Simulation summary

elemental silicon, substitutional Au next to a F interstitial (Au<sub>Si</sub>–F<sub>i</sub>), charge +1, spin 1/2, about Cs symmetry, nucleus: Si with 4 Si at 2.34 to 2.36 Å, 5.79 Å from the atom with the most spin | r2SCAN on HSE06 geometries | N↑ − N↓ in the atom's Voronoi cell: 0.018 electrons
the gas-phase reaction Sn(NEt2)4 → SnH(NEt2)3 + EtN=CHMe | transition-state theory on ωB97M(2)//PBE0-D3(BJ) (remark: not checked against measurements) | log10 of the first-order rate coefficient at the high-pressure limit, in s⁻¹, at 200 °C: -10.5 | log10 of the first-order rate coefficient at the high-pressure limit, in s⁻¹, at 300 °C: -6.4 | log10 of the first-order rate coefficient at the high-pressure limit, in s⁻¹, at 400 °C: -3.4